Simulation summary

Task: estimate the vdW-DF3-opt1 result for Be2Zn4S2TeSe3 [C2, no. 5].
Answer: hole mass (harmonic mean over directions) 0.309 m_e

Task: estimate the PBEsol+D3 result for BaMg7O8 [P-6m2, no. 187].
Answer: hole mass (harmonic mean over directions) 1.284 m_e

Q: What does DFT (PBEsol) give for NaYAs2O7 [C2, no. 5] (remark: doubtful)?
A: The hole mass (harmonic mean over directions) is 3.974 m_e.

Q: What does DFT-LDA give for Mg3CdZn2O6 [P3m1]?
A: The hole mass (harmonic mean over directions) is 0.799 m_e.

Q: What does r2SCAN+D4 give for Ca2HgZnTe4 [R3m, no. 160]?
A: The hole mass (harmonic mean over directions) is 0.251 m_e.

Task: estimate the TASK result for Fr2Na2TeSe [Imma, no. 74].
Answer: hole mass (harmonic mean over directions) 1.218 m_e

Q: What does r2SCAN meta-GGA give for B3N2P [I-4m2, no. 119] (remark: doubtful)?
A: The hole mass (harmonic mean over directions) is 0.283 m_e.

Q: What does DFT (PBEsol) give for Ca2ZnO3 [P21/m, no. 11] (remark: doubtful)?
A: The hole mass (harmonic mean over directions) is 1.024 m_e.

Q: What does r2SCAN meta-GGA give for Y2ScInN4 [Pmmm, no. 47]?
A: The hole mass (harmonic mean over directions) is 0.437 m_e.

Task: estimate the MS-B86bl result for Cs4TlCl5 [I4] (remark: doubtful).
Answer: hole mass (harmonic mean over directions) 2.350 m_e

Q: What does rev-vdW-DF2 give for Hf2SnSSe5 [P3m1, no. 156]?
A: The hole mass (harmonic mean over directions) is 0.273 m_e.

Task: estimate the r2SCAN meta-GGA result for Cu2ZrSe3 [C2/m, no. 12].
Answer: hole mass (harmonic mean over directions) 0.504 m_e

Task: estimate the MGGAC result for Rb2PdH6 [Fm-3m] (remark: doubtful).
Answer: hole mass (harmonic mean over directions) 4.353 m_e

Q: What does TASK give for CuCNO [P63mc] (remark: doubtful)?
A: The hole mass (harmonic mean over directions) is 2.147 m_e.

Task: estimate the DFT-LDA result for Li2MgSnSe2Te2 [C2, no. 5].
Answer: hole mass (harmonic mean over directions) 0.646 m_e

Task: estimate the r2SCAN meta-GGA result for CsKPdBr4 [I-4m2, no. 119].
Answer: hole mass (harmonic mean over directions) 3.324 m_e, highest zone-centre vibration of the computed cell 241.6 cm⁻¹ and energy of mixing from Cs2PdBr4 and K2PdBr4 in the I4/mmm structure 18.43 meV/atom